Task: estimate the r²SCAN with HSE06 band edges result for antisite Hg on the Ge sublattice in Ag4HgGe2S7 (Cc, no. 9) (4a (0.35, 0.33, 0.78)) (remark: further charges may be stable).
Answer: (0/2-) thermodynamic transition level above the valence band edge 0.59 eV and (0/2-) thermodynamic transition level below the conduction band edge 1.04 eV

Q: What does r2SCAN meta-GGA give for Pd diffusing interstitially in ordered ferroelectric Hf0.5Zr0.5O2 (Pc, no. 7) (neutral)?
A: The migration barrier along [1 0 0] is 0.96 eV, the (0 1 0) in-plane migration barrier (upper bound) is 1.12 eV and the activation barrier for 3D migration (upper bound) is 2.21 eV.

Q: What does r²SCAN+U give for ZnMnSi2O6 (100) (C2/c, no. 15) (outermost layer O, subsurface O, Si, half a plane of O and ZnMn)?
A: The atom-projected moment m of the Mn atoms closest to the surface is 4.11 μB.

Task: estimate the r²SCAN+rVV10 result for SnSiS3 (100) (P2_1/c, no. 14) (outermost layer half a plane of S, subsurface Si).
Answer: surface relaxation Δz of the outer S atoms (relative to the slab center, outward positive) 0.06 Å

Q: What does r²SCAN with HSE06 band edges give for interstitial Cu in smithsonite (ZnCO3) (R-3c) (in the growth that favours it most) (remark: further charges may be stable)?
A: The formation energy (EF = Eg/2) is 3.07 eV.

Q: What does r²SCAN+rVV10 with HSE06 band edges give for Li on Hg's site in HgZn2Se3 (Cc)?
A: The (0/-) thermodynamic transition level above the valence band edge is 0.04 eV and the (0/-) thermodynamic transition level below the conduction band edge is 1.40 eV.

Task: estimate the r2SCAN meta-GGA result for ZrGa2 (001) (Cmmm, no. 65) (outermost layer 3 Ga, subsurface Zr2Ga and, on the other side, outermost layer Zr2Ga, subsurface 3 Ga).
Answer: average surface formation energy 1.92 J m⁻² and isotropic part of the mean tensile surface stress 1.3 N/m

Q: What does r2SCAN meta-GGA give for Hf diffusing interstitially in orthorhombic yttrium fluoride (Pnma, no. 62) (+2 charge state) (remark: At the highest saddle the closed shell isn't the lowest electronic state)?
A: The migration barrier along [0 1 0] is 1.29 eV and the activation barrier for 3D migration (upper bound) is 1.70 eV.

Q: What does r²SCAN with HSE06 band edges give for N on O's site in UO2Cl2 (Pnma) (site 4c at 0.33 0.25 0.29, in equilibrium with the phases into which the crystal would decompose) (remark: further charges may be stable)?
A: The energy of formation for net charge +3 with the electron chemical potential at the VBM is 2.65 eV, the energy of formation for net charge +2 with the electron chemical potential at the VBM is 2.86 eV, the energy of formation for net charge +1 with the electron chemical potential at the VBM is 3.90 eV, the energy of formation for net charge 0 with the electron chemical potential at the VBM is 4.80 eV and the energy of formation for net charge -1 with the electron chemical potential at the VBM is 5.86 eV.

Task: estimate the r²SCAN+rVV10 result for Nb3Se5Cl7 (10-1) (P2_1/m, no. 11) (outermost layer 3 Se, subsurface Cl, from the bulk band edges).
Answer: CBM depth below vacuum 4.39 eV

Q: What does r²SCAN+rVV10 give for CaC2S2O6F6 (R-3)?
A: The exfoliation energy is 8.3 meV/Å^2, the energy of exfoliation is 12 meV/atom, the single-layer ionization energy (IE) is 8.27 eV and the E_vac − E_CBM (monolayer) is 0.90 eV.

Task: estimate the r²SCAN+rVV10 with HSE06 band edges result for Te incorporated on the Sb sublattice in trigonal antimony triiodide.
Answer: number of unpaired electrons in the +1 charge state 0.00, number of unpaired electrons in the 0 charge state 1 and number of unpaired electrons in the -1 charge state 0.00

Q: What does r2SCAN meta-GGA give for a random substitutional alloy of Ru0.733Fe0.267Si (Pm-3m, no. 221)?
A: The ΔHf is -0.51 eV/atom.

Task: estimate the r²SCAN+rVV10 result for hexagonal ZIS (0001) (P-3m1, no. 164) (outermost layer S, subsurface In, from the bulk band edges).
Answer: valence band maximum below the vacuum level 4.94 eV

Task: estimate the r²SCAN with HSE06 band edges result for interstitial Ir in Ir2S3 (Pbcn).
Answer: (3+/2+) thermodynamic transition level above the valence band edge 0.22 eV, (3+/2+) thermodynamic transition level below the conduction band edge 1.56 eV, (2+/+) thermodynamic transition level above the valence band edge 0.47 eV, (2+/+) thermodynamic transition level below the conduction band edge 1.31 eV, (+/0) thermodynamic transition level above the valence band edge 0.69 eV and (+/0) thermodynamic transition level below the conduction band edge 1.09 eV

Q: What does r2SCAN meta-GGA give for FeRh4Si2 (0001) (R-3m, no. 166) (outermost layer Rh, subsurface Si)?
A: The electron work function is 4.34 eV.